Crystal, Space group, System, Method, Remark, Result
BaVO2, R-3m, -, PBEsol+DMFT, not the ground state, largest long-lived d-shell local moment in the paramagnetic state 2.906 Bohr magnetons; max. d-shell μ_inst 2.994 Bohr magnetons
antiperovskite Mn4N, -, pressurized to 12 GPa, PBEsol+DMFT, -, largest long-lived d-shell local moment in the paramagnetic state 3.682 Bohr magnetons; max. d-shell μ_inst 3.815 Bohr magnetons
PdAu2In, I-4m2, -, PBEsol+DMFT, -, largest long-lived d-shell local moment in the paramagnetic state 0.009 Bohr magnetons; max. d-shell μ_inst 0.644 Bohr magnetons; mass enhancement m*/m 1.010
FeSi2, Fm-3m, (001) in-plane biaxial strain of +1.2%, PBEsol+DMFT, -, largest long-lived d-shell local moment in the paramagnetic state 0.299 Bohr magnetons; max. d-shell μ_inst 1.606 Bohr magnetons; mass enhancement m*/m 1.349
MnTa2O6, C2/m, -, PBEsol+DMFT, -, largest long-lived d-shell local moment in the paramagnetic state 4.851 Bohr magnetons; max. d-shell μ_inst 4.867 Bohr magnetons
HfZrMo2, P4/mmm, -, PBEsol+DMFT, -, largest long-lived d-shell local moment in the paramagnetic state 0.277 Bohr magnetons; max. d-shell μ_inst 1.809 Bohr magnetons; mass enhancement m*/m 1.146
MnAlSi, I4mm, -, PBEsol+DMFT, -, largest long-lived d-shell local moment in the paramagnetic state 0.028 Bohr magnetons; max. d-shell μ_inst 1.745 Bohr magnetons
HfTiAl2, P4/mmm, strained +4.5% in shear between [001] and [110], PBEsol+DMFT, -, largest long-lived d-shell local moment in the paramagnetic state 0.303 Bohr magnetons; max. d-shell μ_inst 1.642 Bohr magnetons; mass enhancement m*/m 1.185